We ran r2SCAN on chalcopyrite CdGeAs2 (I-42d) and found that its volume is 25.3 Å³/atom.
We ran PBEsol on PrIrGe (Pnma) and found that its volume is 18.8 Å³/atom.
When tetragonal Pd6ScMg (P4/mmm, no. 123) is calculated with HSEsol, the volume is 15.1 Å³/atom.
When MnCo5Ga6 (Immm) is calculated with r2SCAN, the volume is 12.1 Å³/atom.
When orthorhombic Mg2SSe (Pmn21, no. 31) is calculated with PET-OMat-S (machine-learned potential), the volume is 25.0 Å³/atom.
We ran r2SCAN on orthorhombic AlZr2HfN (Cmcm, no. 63) and found that its volume is 17.2 Å³/atom.
We ran PET-OMat-S+D3(BJ) (machine-learned potential) on cubic CuSrBaSb (F-43m, no. 216) and found that its volume is 31.4 Å³/atom.
When orthorhombic La2OSe2 (Cmc21, no. 36) is calculated with SevenNet-0 (machine-learned potential), the volume is 25.6 Å³/atom.
We ran SevenNet-l3i5 (machine-learned potential) on monoclinic Cd2K2SSe2 (C2/m, no. 12) and found that its volume is 31.4 Å³/atom.
When FeBi2F8 (C2/m) is calculated with PBEsol, the volume is 14.4 Å³/atom.
When rhombohedral PtIr (R-3m, no. 166) is calculated with PET-OMat-S (machine-learned potential), the volume is 15.1 Å³/atom.
When orthorhombic AlIn4P3Sb2 (Imm2, no. 44) is calculated with r2SCAN, the volume is 28.1 Å³/atom.
We ran N12 on tetragonal HgLiCsSe2 (I-4m2, no. 119) and found that its volume is 28.6 Å³/atom.
We ran SevenNet-0 (machine-learned potential) on tetragonal AlIr2NbCa (I-4m2, no. 119) and found that its volume is 19.6 Å³/atom.
We ran r2SCAN on Pb3SSe2 (P21/m) and found that its volume is 28.5 Å³/atom.
We ran r2SCAN on PdNi2Si2 (P4/mbm) and found that its volume is 11.9 Å³/atom.